| Compound | Space group | Functional | Bulk modulus B0 [GPa] |
|---|---|---|---|
| C4MoTa3 | Pm-3m | DFT-r2SCAN | 341 |
| YCu31O48 | R3 | r2SCAN+U | 177 |
| MgSb2 | Immm | r2SCAN+rVV10 | 57 |
| Ta3Co3GaSn2 | Imm2 | DFT-r2SCAN | 175 |